Calculated properties

With HSE06 on r2SCAN geometries, we obtain for an O atom (bonded to 2 Ga and 2 Zn at 1.88 to 2.35 Å) in low-density amorphous InGaZnO4 (4.75 g/cm³) (non-defective cell, melt-quench realization 8) (remark: such values missed their lab check; a learned potential made the glass; the sign means little, as η is near 1) a quadrupole coupling C_Q of ¹⁷O of 3.61 MHz.